PrNiGe2 in #63 | r²SCAN | bulk modulus 104 GPa
Ni5CoS8 in #216 | r²SCAN (remark: metallic, and in good metals electrons carry most of the heat) | ratio of bulk modulus to shear modulus 1.87 | longitudinal sound velocity 5.76 km s⁻¹ | transverse elastic wave velocity v_t 3.22 km s⁻¹ | average acoustic velocity 3.58 km s⁻¹ | θ_Debye 431 K | κ_min 1.1 W/(m K)
La3MoO6 in #148 | r2SCAN+U | ratio of bulk modulus to shear modulus 3.23 | longitudinal sound velocity 5.36 km s⁻¹ | transverse elastic wave velocity v_t 2.51 km s⁻¹ | average acoustic velocity 2.82 km s⁻¹ | θ_Debye 330 K | κ_min 0.89 W/(m K)
C6H9N5O4 in #2 | r2SCAN+rVV10 shifted to the HSE06 gap | n(589 nm) at 54° from the a axis 1.51 | principal refractive index at 589 nm (axis inclined 35° to c) 1.68 | n(589 nm) at 46° from the a axis 1.89
KLaTe4 in #125 | r2SCAN+rVV10 | mean K Bader volume 22.2 Å3 | mean La Bader volume 23.0 Å3 | mean Te Bader volume 42.0 Å3
MgTiO(BO3) in #14 | r2SCAN+U | size of the Ti NMR quadrupolar coupling C_Q 31.1 MHz | highest-frequency Ti NQR line 6.59 MHz | main component V_zz of the EFG tensor at B 2.84 ×10²¹ V/m² | B quadrupolar asymmetry parameter η_Q 0.32 | size of the B NMR quadrupolar coupling C_Q 2.79 MHz | highest-frequency B NQR line 1.42 MHz
TlBaIO6 in #163 | r²SCAN | calculated smallest direct gap including spin–orbit coupling (SOC) 2.25 eV
Ni2Ge in #194 | r²SCAN | reflectance at 450 nm 37 % | reflectance at 550 nm 47 % | reflectance at 633 nm 50 % | reflectance at 650 nm 50 %